Calculated properties

formula & symmetry & method & magnetization M [μB per atom] \\
\hline
Nb6CoGe & Pm-3 & r2SCAN & 0.00 \\
Ag2Hg5Al4Se12 & P2_1 & r2SCAN+rVV10 & 0.00 \\
SnSiP & P-3m1 & optB86b-vdW & 0.00 \\
RhTe & P63/mmc & r2SCAN+rVV10 & 0.00 \\
Cs2AgScCl6 & Fm-3m & r2SCAN+rVV10 & 0.00 \\
KNa4I4Cl & I4/m & r2SCAN+rVV10 & 0.00 \\
HfNiSb & Pnma & PBE & 0.00 \\
KHf3N4 & R-3m & r2SCAN & 0.00 \\
ZrTiGa & P6_3/mmc & PBEsol & 0.00 \\
zirconium diarsenide & I4/mmm & r2SCAN & 0.00 \\
LiYCu2P2 & P-3m1 & r2SCAN & 0.00 \\
AcCuBi2 & P4/nmm & PBEsol & 0.00 \\
antiperovskite Fe3SnN & Pm-3m & PBE & 1.03 \\
LiCaBi2 & Fm-3m & r2SCAN & 0.00 \\
CuPt-ordered InGaAs2 & R3m & HSE06 & 0.00 \\
LiCd2SbTe & R3m & r2SCAN & 0.00 \\